MACE-MPA-0 (machine-learned potential) gives Cs4Pd2Te3Se [#6] an atomic volume of 38.1 A^3/atom.